DFT results

formula	space group	theory	remark	E_g^dir − E_g (DD-r2SCANH) [eV]
In6WO12	R-3	DD-r2SCANH with spin-orbit coupling	-	0.00
Ca2Cl5Cs3I2	I4/mmm	DD-r2SCANH with spin-orbit coupling	-	0.00
Cl2Hg3O2	P21/c	DD-r2SCANH with spin-orbit coupling	-	0.00
aluminum orthotantalate (AlTaO4)	Pbcn	DD-r2SCANH with spin-orbit coupling	-	0.04
AsNbO5	P4/n	DD-r2SCANH with spin-orbit coupling	-	0.22
CeK2O3	C2/m	DD-r2SCANH with spin-orbit coupling	-	0.02
Cd2CuInSe4	I-42m	DD-r2SCANH with spin-orbit coupling	-	0.00
chalcopyrite MgSiAs2	I-42d	DD-r2SCANH with spin-orbit coupling	-	0.00
AgAlSe4Si	I-4	DD-r2SCANH with spin-orbit coupling	-	0.20
Ge2MgO7Sr2	P-421m	DD-r2SCANH with spin-orbit coupling	-	0.07
Ca2HgSe3	C2/c	DD-r2SCANH with spin-orbit coupling	-	0.18
CdMg3Te4	P-4m2	DD-r2SCANH with spin-orbit coupling	-	0.00
CsPrHgSe3	Cmcm	DD-r2SCANH	4f levels left out	0.00
AsGeSe	Pnna	DD-r2SCANH with spin-orbit coupling	-	0.10
chalcopyrite MgP2Sn	-	DD-r2SCANH with spin-orbit coupling	-	0.00
lanthanum dioxide carbonate (La2O2(CO3))	C2/c	DD-r2SCANH with spin-orbit coupling	-	0.00
cubic SrSnO3	Pm-3m	DD-r2SCANH with spin-orbit coupling	-	0.81
Cs5Ga3Se7	C2/m	DD-r2SCANH with spin-orbit coupling	-	0.02
KLi2As	Pmmn	DD-r2SCANH with spin-orbit coupling	-	0.00
BiO9V3	C2221	DD-r2SCANH with spin-orbit coupling	-	0.07
wurtzite-stannite CZSiS	-	DD-r2SCANH with spin-orbit coupling	-	0.00
ErAgW2O8	C2/m	DD-r2SCANH	4f levels left out	0.02
Cd2SeTe2Zn	Imm2	DD-r2SCANH with spin-orbit coupling	-	0.00
Ga2PSb	P-4m2	DD-r2SCANH with spin-orbit coupling	-	0.00
Se2TeZn3	Cc	DD-r2SCANH with spin-orbit coupling	-	0.00
Nb4O15Sr5	P-3c1	DD-r2SCANH with spin-orbit coupling	-	0.02
AsBe2Ge2P3	C2	DD-r2SCANH with spin-orbit coupling	-	0.40
AlIn3Sb4	P-43m	DD-r2SCANH with spin-orbit coupling	-	0.00
CaSiSr	Pnma	DD-r2SCANH with spin-orbit coupling	-	0.02
Fe2SiTi	Fm-3m	DD-r2SCANH	-	0.04
CsSbF6	R-3	DD-r2SCANH with spin-orbit coupling	-	0.12
AlGa3N4	Pm	DD-r2SCANH with spin-orbit coupling	-	0.00